{"compound": "NiAs-type CoSe", "space_group": "P63/mmc", "system": "(10-11) surface, ending in half a plane of Co over Se", "method": "r2SCAN meta-GGA", "workfunction [eV]": 5.3}
{"compound": "LaNiGa", "space_group": "P2_1/c, #14", "system": "(100) surface plane, outermost layer La, subsurface Ga", "method": "r2SCAN meta-GGA", "workfunction [eV]": 2.9}
{"compound": "In5S7", "space_group": "C2/m, #12", "system": "(001) surface plane, outermost layer S, subsurface In and S", "method": "r2SCAN meta-GGA", "workfunction [eV]": 5.1}
{"compound": "Ca9Sn3N2", "space_group": "P-3m1, #164", "system": "(10-11) surface plane, outermost layer Ca, subsurface CaSn3", "method": "r2SCAN meta-GGA", "workfunction [eV]": 3.3}
{"compound": "SrAu4Al8Si", "space_group": "P4mm, #99", "system": "(001) surface plane, outermost layer half a layer of Sr, subsurface Si", "method": "r2SCAN meta-GGA", "workfunction [eV]": 2.3}
{"compound": "NbFeB", "space_group": "P-62m, #189", "system": "(11-21) surface plane, outermost layer 2 B, subsurface 2 Nb", "method": "r2SCAN meta-GGA", "workfunction [eV]": 4.4}
{"compound": "YCo2Ge2", "space_group": "I4/mmm, #139", "system": "(101) surface plane, outermost layer half a layer of Y, subsurface Co", "method": "r2SCAN meta-GGA", "workfunction [eV]": 3.5}
{"compound": "Fe5Co6Al", "space_group": "Immm", "system": "(011) surface, ending in Fe over Co and Al", "method": "r2SCAN meta-GGA", "workfunction [eV]": 4.0}
{"compound": "BaNiZrS3", "space_group": "Cmcm, #63", "system": "(001) surface plane, outermost layer half a layer of BaNiS, subsurface S", "method": "r2SCAN meta-GGA", "workfunction [eV]": 3.2}
{"compound": "Zr2NiPdCu2In2", "space_group": "P-4m2", "system": "(100) surface, ending in ZrNiCuIn over ZrPdCuIn", "method": "r2SCAN meta-GGA", "workfunction [eV]": 4.0}
{"compound": "open-framework elemental silicon (Si24)", "system": "(010) surface plane, outermost layer Si, subsurface Si and Si", "method": "r2SCAN meta-GGA", "workfunction [eV]": 5.0, "lab value": "Si (Fd-3m): work function 4.8 eV (p-type)"}
{"compound": "ZnFeIrO6", "space_group": "P-31c, #163", "system": "(10-12) surface plane, outermost layer O, subsurface 2 O, O and FeIr", "method": "r2SCAN meta-GGA", "workfunction [eV]": 6.6}
{"compound": "Sn3Ge", "space_group": "P-4m2, #115", "system": "(101) surface plane, outermost layer half a layer of Sn, subsurface Sn and SnGe", "method": "r2SCAN meta-GGA", "workfunction [eV]": 4.1}
{"compound": "Sc2Co3Ir", "space_group": "R-3m, #166", "system": "(01-12) surface plane, outermost layer 2 Co, subsurface Sc", "method": "r2SCAN meta-GGA", "workfunction [eV]": 4.1}
{"compound": "Ca2MgRh4Ge3", "space_group": "P-4m2, #115", "system": "(100) surface plane, outermost layer CaRh2Ge2, subsurface CaMgRh2Ge", "method": "r2SCAN meta-GGA", "workfunction [eV]": 3.9}
{"compound": "Ba4PtCuZn2", "space_group": "P-6m2", "system": "(0001) surface, ending in Ba over CuZn", "method": "r²SCAN+rVV10", "workfunction [eV]": 2.6}
{"compound": "Ta3S2", "space_group": "Aem2", "system": "(010) surface, ending in S over Ta", "method": "r2SCAN meta-GGA", "workfunction [eV]": 4.9}
{"compound": "Sc4GeSe3", "space_group": "I4/mmm, #139", "system": "(101) surface plane, outermost layer half a layer of ScSe, subsurface ScSe and ScGe", "method": "r2SCAN meta-GGA", "workfunction [eV]": 3.0}
{"compound": "monoclinic Nb6C5", "space_group": "C2/m, #12", "system": "(010) surface plane, outermost layer half a layer of Nb2C, subsurface 2 C", "method": "r2SCAN meta-GGA", "workfunction [eV]": 3.3}
{"compound": "YRh2Ge2", "space_group": "I4/mmm, #139", "system": "(001) surface plane, outermost layer Ge, subsurface 2 Rh", "method": "r2SCAN meta-GGA", "workfunction [eV]": 4.6}
{"compound": "AgCuHgSnTe4", "space_group": "I-4, #82", "system": "(101) surface plane, outermost layer half a layer of Te, subsurface Ag, Te and Sn", "method": "r²SCAN+rVV10", "workfunction [eV]": 5.2}
{"compound": "RhPt4", "space_group": "I4/m, #87", "system": "(101) surface plane, outermost layer Pt, subsurface Pt, Pt and Pt", "method": "r2SCAN meta-GGA", "workfunction [eV]": 5.3}
{"compound": "Sc3AgAl3Si2", "space_group": "P-62m, #189", "system": "(10-10) surface plane, outermost layer ScAgAl, subsurface Al", "method": "r2SCAN meta-GGA", "workfunction [eV]": 3.9}
{"compound": "Hf3TiN4", "space_group": "R-3m, #166", "system": "(10-11) surface plane, outermost layer N, subsurface Hf and Ti", "method": "r2SCAN meta-GGA", "workfunction [eV]": 4.1}